Simulation summary

formula  space group  method  remark  result
tetragonal Mg2Ru2P  P4/mbm  r2SCAN meta-GGA  -  elastic constant (C11) 282 GPa; elastic constant (C12) 182 GPa; elastic constant (C13) 62.1 GPa; elastic constant (C33) 188 GPa; elastic constant (C44) 45.8 GPa; elastic constant (C66) 108 GPa
Pd5TlSe  P4/mmm  r2SCAN meta-GGA  -  elastic constant (C11) 170 GPa; elastic constant (C12) 130 GPa; elastic constant (C13) 121 GPa; elastic constant (C33) 176 GPa; elastic constant (C44) 45.7 GPa; elastic constant (C66) 47.4 GPa
monoclinic RhPt2Bi4  C2/m  r2SCAN meta-GGA  -  elastic constant (C44) 40.3 GPa; elastic constant (C55) 36.8 GPa; elastic constant (C66) 34.8 GPa; elastic constant (C15) -16.4 GPa; elastic constant (C25) 2.9 GPa; elastic constant (C35) 12.2 GPa
CaYAu2  P4/mmm  r2SCAN meta-GGA  -  elastic constant (C11) 101 GPa; elastic constant (C12) 52.3 GPa; elastic constant (C13) 49.2 GPa; elastic constant (C33) 98.9 GPa; elastic constant (C44) 24.7 GPa; elastic constant (C66) 30.2 GPa
orthorhombic Y3GeS2  Immm  r2SCAN meta-GGA  -  elastic constant (C44) 42.6 GPa; elastic constant (C55) 84.7 GPa; elastic constant (C66) 45.9 GPa
Ni3PdGa3Al  R3  r2SCAN meta-GGA  -  elastic constant (C11) 249 GPa; elastic constant (C12) 114 GPa; elastic constant (C13) 126 GPa; elastic constant (C33) 238 GPa; elastic constant (C44) 77.5 GPa; elastic constant (C14) 2.0 GPa
triclinic Ca13Pd2  P-1  r2SCAN meta-GGA  -  elastic constant (C45) 0.7 GPa; elastic constant (C46) -1.0 GPa; elastic constant (C56) 0.7 GPa
rhombohedral ordered SnAs0.5P0.5  R3m  r2SCAN+rVV10  elastically unstable  elastic constant (C11) 78.7 GPa; elastic constant (C12) 21.5 GPa; elastic constant (C13) 4.3 GPa; elastic constant (C33) 22.4 GPa; elastic constant (C44) -6.2 GPa; elastic constant (C14) 1.4 GPa
monoclinic Zr4N3  C2/m  r2SCAN meta-GGA  -  elastic constant (C44) 118 GPa; elastic constant (C55) 102 GPa; elastic constant (C66) 112 GPa; elastic constant (C15) 18.2 GPa; elastic constant (C25) 6.6 GPa; elastic constant (C35) -0.7 GPa
IrZnIn  Imma  r2SCAN meta-GGA  -  elastic constant (C44) 98.5 GPa; elastic constant (C55) 64.4 GPa; elastic constant (C66) 66.5 GPa
Ba2Cu2S3  C2/m  r2SCAN+rVV10  -  elastic constant (C44) 4.7 GPa; elastic constant (C55) 16.5 GPa; elastic constant (C66) 37.6 GPa; elastic constant (C15) -5.7 GPa; elastic constant (C25) 0.1 GPa; elastic constant (C35) -3.0 GPa
orthorhombic Ca3Ni3Zn  Cmcm  r2SCAN meta-GGA  -  elastic constant (C44) 28.7 GPa; elastic constant (C55) 32.0 GPa; elastic constant (C66) 30.6 GPa
rhombohedral MgRh3(SO4)6  R3  r2SCAN meta-GGA  -  elastic constant (C15) 5.6 GPa
orthorhombic Ti12TaSn3  Pmmm  r2SCAN meta-GGA  -  elastic constant (C44) 45.1 GPa; elastic constant (C55) 51.4 GPa; elastic constant (C66) 50.8 GPa
tetragonal ordered Mg0.5Hg0.25Zn0.25S  I-42m  r2SCAN meta-GGA  -  elastic constant (C11) 82.0 GPa; elastic constant (C12) 56.2 GPa; elastic constant (C13) 54.5 GPa; elastic constant (C33) 77.1 GPa; elastic constant (C44) 31.6 GPa; elastic constant (C66) 33.3 GPa
hexagonal Sc3Mn3Al7Si5  P63/mmc  r2SCAN meta-GGA  -  elastic constant (C11) 282 GPa; elastic constant (C12) 63.5 GPa; elastic constant (C13) 48.0 GPa; elastic constant (C33) 254 GPa; elastic constant (C44) 113 GPa